Computed values

## α-Al₂O₃, defect pair of Zr on the Al site and Ga on the Al site, charge -1, atom: Zr with 6 O at 2.05 to 2.18 Å and 1 Ga at 2.52 Å, part of the defect
HSE06 ΔSCF on r2SCAN geometries results
remark: such values missed their lab check, which had only other elements
Zr 3d binding energy minus that of zirconium substituting for aluminum in charge state +1: -3.59 eV